First-principles data

compound  symmetry  system  method  remark  result
monoclinic BaS4SnSr  P21/m, monoclinic  -  HSE06  -  calculated band gap 3.41 eV
tetragonal Br2K2Na2O  I4/mmm, tetragonal  -  PBEsol  -  density 2.568 g/cm³; mean distance to the nearest neighbour 2.490 Å; lattice constant a 5.187 Å; lattice constant c 14.42 Å; mean distance from K to its nearest neighbour 2.593 Å; mean distance from Na to its nearest neighbour 2.207 Å
rocksalt MgS  Fm-3m, cubic  -  AM05  -  calculated band gap 2.78 eV
Ag2Zn8Ga  C2/m  (100) surface, 13.4 Å film  LDA  -  density of states within about 0.2 eV of the Fermi level 0.313 states/eV per atom
rhombohedral Sc2SeSi(11-20) slab  R-3m, rhombohedral  slab thickness = 3.8 Å  HSE06  -  calculated smallest direct gap 1.028 eV
trigonal MgSe3TeZn3  P3m1, trigonal  -  PET-OMAD-S (machine-learned potential)  without LO-TO splitting  highest zone-center phonon frequency 300 cm⁻¹
orthorhombic AlIn2Sb3(100) slab  Pmmn, orthorhombic  slab thickness = 5.0 Å  SOGGA  doubtful  density of states within about 0.2 eV of the Fermi level 0.272 states/eV per atom
tetragonal BaCuGa2Pd  P4/nmm, tetragonal  -  PBEsol  -  calculated band gap 0.00 eV